Computed values

bare NiAl(110), I atom (bonded to Si; one of 3 alike) of intact adsorbed SiI4, coverage 1.08 per nm²
functional: r2SCAN+rVV10
remark: at best metastable, as a reacted form is lower
bond length I-Si: 2.45 Å
height above the adsorbate-free surface's top heavy atom: 3.7 Å

aqueous-phase [AlF(H2O)5]2+, octahedral, S = 0
functional: B3LYP-D4/C-PCM with no outer waters
O-H bond length of the most positive H: 0.972 Å
zero-point energy: 338.4 kJ/mol
coordination number of Al: 6

amorphous InGaZnO4, Zn atom (bonded to 5 O; to 4 O without the defect; 3.75 Å from the defect) at an O vacancy holding one H (charge -1; as H on metal; the missing O was bonded to 1 In and 3 Zn; nearest metals Zn at 1.7 Å, Zn at 1.9 Å, Zn at 2.6 Å, In at 3.1 Å and Ga at 3.3 Å)
functional: r2SCAN
remark: such values missed their lab check; a learned potential made the glass; metals trap two of the electrons, and in HSE06 such forms are almost never as stable as charge +1
quadrupole coupling C_Q of ⁶⁷Zn: -22.7 MHz
field-gradient asymmetry η: 0.14

zinc-blende AlAs (space group F-43m), interstitial H, charge -1, C2v symmetry
functional: r2SCAN
remark: the cell may be too small
mean distance from H to 2 Al neighbours (for the defect's H, 64-site cell, one k-point): 1.852 Å
net spin moment: 0 μB

CH2NH_ads → CHNH_ads + H_ads on silicon-terminated CoSi2(111)
functional: rev-vdW-DF2
C-H distance in the transition state (breaking bond): 1.50 Å
magnitude of the transition state's imaginary frequency (rigid slab): 865 cm-1
net Bader charge on the adsorbate in the transition state: -1.14 e
zero-point correction to the forward barrier: -0.16 eV

elementary step CH3N(CH3)CH2C(CH2)O* + O* → CH3N(CH2)CH2C(CH2)O* + OH* on Cu(111)
functional: r2SCAN+rVV10//rev-vdW-DF2
remark: the same calculation in rev-vdW-DF2 missed its lab check
activation barrier from the separately adsorbed reactants: 1.10 eV

bare Cu2O(111) surface, ligand transfer O* + Hacac → O-H* + acac*, which hands acac to a top Cu atom (originally bonded to 1 O), cell area 1.24 nm²
functional: RPBE//r2SCAN+rVV10
remark: not checked against measurements
adsorption energy before reaction (negative if bound): -0.42 eV
reaction energy (from the separated reactants to the product): -0.32 eV

the gas-phase dissociation Co(CO)(NO)(OH2)⁻ (in loosely held pieces) → Co(NO)(OH2)⁻ (as loosely held pieces) + CO
functional: ωB97M-V//ωB97X-D3(BJ)
remark: not checked against measurements; unsure, as CCSD(T) disagrees; spin-contaminated
dissociation energy at 0 K: 1.76 eV

amorphous In-Ga-Zn oxide (In:Ga:Zn = 1:1:4), Ga atom (neighbours O at 1.84, 1.88 and 1.93 Å; H at 1.59 Å; nearest metal Zn at 3.02 Å; 1.59 Å from the defect) at interstitial H (charge -1; as H on metal; nearest metals Ga at 1.6 Å, In at 2.2 Å, Zn at 2.5 Å, In at 3.4 Å and Ga at 3.5 Å)
functional: r2SCAN ΔSCF
remark: not checked against measurements; a learned potential made the glass; usually not the lowest form at this charge; includes a lasting rearrangement of the glass; without the cell's charged background, about 0.2 eV higher per unit of positive charge
core-level Ga 2p binding-energy shift (relative to its element's mean in the defect-free film): 0.33 eV

gas-phase OH⁺ formation via e⁻ + W(OH)2 → W(OH) + OH⁺ + 2e⁻
functional: PBE0-D3(BJ)//ωB97X-D3(BJ)
remark: not checked against measurements; a ground state's spin is unsure
thermochemical threshold energy at 0 K: 18.25 eV

monoclinic HfO2 (space group P21/c), B on Hf's site, net spin 1 μB at charge 0 and 0 μB at charge -1
functional: HSE06
remark: it has rearranged away from the named sites; the host also self-traps holes; from an extrapolated curve; such barriers missed their lab check, and real ones can be far lower
classical capture barrier from the configuration-coordinate curves (hole capture at charge -1): 0.02 eV
Marcus capture barrier (hole capture at charge -1): 0.04 eV

reaction Ru(EtCp)(dmpd)* → Ru(CH3C(CH)CHC(CH2)CH3)(EtCp)* + H* on Ru(0001), dmpd: 2,4-dimethylpentadienyl
functional: harmonic transition-state theory on r2SCAN+rVV10//rev-vdW-DF2
remark: the same calculation in rev-vdW-DF2 missed its lab check on barriers
log10 of the backward rate constant in s⁻¹ (300 °C, per site at unit coverages): -16.5
log10 of the reaction probability per collision from the gas (300 °C): 0.0

indium monoarsenide (InAs), calcium atom occupying an indium lattice site, each chemical potential set to the energy per atom of the pure element
functional: rev-vdW-DF2 with HSE06 band edges
remark: not checked against measurements
formation energy with Fermi level in mid gap: -0.15 eV
most stable charge with Fermi level in mid gap: -1 e

amorphous Al2O3 with 7.2 F/nm², reaction Al* + 3 F* + 2 H2(g) → Al vacancy + AlH2F(g) + 2 HF(g) at a top Al atom (originally bonded to 2 O and 2 F), cell area 1.11 nm²
functional: r2SCAN+rVV10
remark: this method missed its lab check on which materials etch; one patch of a glass that a learned potential made; the surface is metastable, as it has a lower form
overall reaction energy per atom removed: 6.79 eV

first transition state in the aqueous cleavage of the Ge-N bond of Ge(OH)3-NH2 (a cluster model of the oxidised surface of a nitride of Ge) by HF, 3 further explicit waters, etchant at 1 mol/L, associative path; at this point: Ge-F forms
functional: B3LYP-D4/C-PCM
Ge-N distance (bond to the leaving group): 1.955 Å
magnitude of the imaginary frequency: 97 cm-1
Ge-F distance (forming bond): 2.879 Å
angle between the forming bond and the bond to the leaving group: 180 degrees

reaction Mo(C6H6)* + O* → Mo* + cyclo[CH(O)CHCHCHCHCH]* on Mo(110)
functional: optB88-vdW//rev-vdW-DF2
remark: this method puts whole depositions too far uphill
reaction energy (each species adsorbed separately): 1.87 eV

fluorite-type nickel disilicide, phosphorus atom occupying a silicon lattice site
functional: r2SCAN
remark: not checked against measurements
relaxation volume: 1.8 Å³
slope of the formation energy with tensile biaxial strain in the (001) plane: -11 meV/%
slope of the formation energy with tensile strain under uniaxial stress along [100]: -3 meV/%

dissociation of NiO(OH) into Ni(OH) and O in the gas phase
functional: r2SCAN-D4//ωB97X-D3(BJ)
remark: not checked against measurements
bond dissociation energy at 0 K: 4.41 eV

gas-phase dissociative electron attachment e⁻ + SiF3(SMe) → SiF3⁻ + SMe
functional: B2GP-PLYP-D3(BJ)//ωB97X-D3(BJ)
remark: not checked against measurements
thermochemical threshold energy at 0 K: 1.62 eV

methylated amorphous SiO2 with 2.8 Si-CH3/nm² and 1.4 OH/nm² (model of SiOCH), reaction MeSO3H → O3SMe* + H* (by O-H scission, opening one of the surface's Si-O bonds; MeSO3H = methanesulfonic acid), supercell area of 1.45 nm²
functional: r2SCAN+rVV10
remark: one patch of a glass that a learned potential made; the slab may have a lower form
H-O distance at the transition state (a bond that the reaction forms): 0.97 Å
O-Si distance at the transition state (a bond that the reaction forms): 1.69 Å
O-H distance at the transition state (a bond that the reaction breaks): 1.88 Å
O-Si distance at the transition state (a bond that the reaction breaks): 2.62 Å
lower bound on the transition state's imaginary frequency: 76 cm-1

Σ5 (310)[001] symmetric tilt coincidence-site-lattice boundary in CsCl-type RhAl with Ti occupying the Al site, solute on the most highly compressed Al site, 0.84 nm² of boundary per solute atom
functional: r2SCAN
remark: not checked against measurements
segregation energy from a substitutional site in bulk RhAl (negative if bound): -0.34 eV

neutral Kr atom interacting with a neutral Hf atom in vacuum, lowest-lying state found, measured from the free-atom dissociation limit
functional: scalar-relativistic ωB97M-V
remark: not checked against measurements
interaction energy (0.8 Å apart): 538.6 eV
interaction energy (0.9 Å apart): 336.9 eV
interaction energy (1 Å apart): 216.5 eV

gaseous Ni(PF3)⁺, doublet, cation of: (trifluorophosphine)nickel
functional: ωB97X-D3(BJ)
zero-point energy: 0.294 eV
lowest harmonic wavenumber: 146 cm-1
highest harmonic wavenumber: 1011 cm-1

gas-phase dissociative ionization e⁻ + TiCl4(OMe2) → TiCl4⁺ + Me2O + 2 e⁻
functional: B2GP-PLYP-D3(BJ)//ωB97X-D3(BJ)
remark: not checked against measurements
thermochemical threshold energy at 0 K: 11.73 eV

H2* → 2 H* on O-precovered Ir(111) (9.7 O/nm²), A = 1.03 nm²
functional: rev-vdW-DF2
remark: this method missed its lab check on clean surfaces' barriers; the layer rearranges into a higher form than its reference, and a lower one may exist; the barrier may be too high, as the path starts above the reactants' lowest state; a stray imaginary mode, so a lower structure may lie near; the search may have missed a lower arrangement of the layer; DFT didn't follow the whole path
reverse activation barrier from the separately adsorbed products: 0.45 eV

gaseous Rh(MeCp)(CO)2, name: dicarbonyl(methylcyclopentadienyl)rhodium
functional: ωB97M-V//ωB97X-D3(BJ)
remark: not checked against measurements
vertical ionization energy: 7.49 eV
adiabatic ionization energy: 7.10 eV
adiabatic electron affinity: 0.43 eV
anion vertical detachment energy: 1.24 eV

amorphous Si2N2O, reaction Si-N + H2O → Si-OH + H-N of one molecule with one Si-N bond, mean over 3 typical bonds
functional: r2SCAN+rVV10
remark: barely checked against measurements; a learned potential made the glass; probably about 0.2 eV too low, to judge by coupled cluster on molecules; at some sites the attacked bond doesn't fully break
transition-state energy (relative to the free gas and the empty glass): 2.29 eV

wurtzite Al0.75Sc0.25N with Zr on 6.25% of the cation sites and compensating vacancies on 2.08% of the cation sites, (0001) film at 0% biaxial strain, one quasi-random Al32Sc12Zr3N48 cell
functional: r2SCAN
remark: not checked against measurements
lattice constant a: 3.279 Å
lattice constant c: 4.949 Å

dimolybdenum nitride (Mo2N) (space group I41/amd, No. 141), r2SCAN-optimized geometry
functional: r2SCAN
remark: the lattice has imaginary phonons at 295 K in one or more functionals
ballistic conductance per area (across the (001) plane): 0.853 ×10¹⁵ S/m²
ballistic conductance per area (across the (100) plane): 0.933 ×10¹⁵ S/m²
ballistic conductance per area (across the (110) plane): 0.927 ×10¹⁵ S/m²
ballistic conductance per area (across the (101) plane): 0.925 ×10¹⁵ S/m²
ballistic conductance per area (across the (111) plane): 0.929 ×10¹⁵ S/m²

clean Si(100)-p(2×2) surface with asymmetric dimers, C atom (bonded to H, N and 2 C; one of 2 alike) of intact adsorbed SiH3(NiPr2), areal coverage of 0.85 per square nanometer
functional: HSE06 ΔSCF on r2SCAN+rVV10 geometries
remark: its lab check passed, but had no case like this; at best metastable, as a reacted form is lower
core-level C 1s binding energy (from the vacuum level of the adsorbate-free surface, calibrated to one measured line): 291.18 eV

Bi_Ba at the 180° domain wall parallel to (100) in the tetragonal phase of BaTiO3, a and b constrained to SrTiO3 substrate values, total defect charge q = +1, defect at x, y, z = (0, 0, 0) in the non-polar parent phase cell, one per 65 Å² of wall area
functional: r2SCAN+rVV10
remark: not checked against measurements; the defect partly reverses its neighbours; uncorrected for its images' field, which can attract the wall
binding energy to the wall (positive if they attract): 0.000 eV
size of its energy difference between the two domains: 0.000 eV

gaseous Mo(NtBu)⁺, cation of: (tert-butylimido)molybdenum
functional: ωB97M-V//ωB97X-D3(BJ)
ground-state spin multiplicity: 4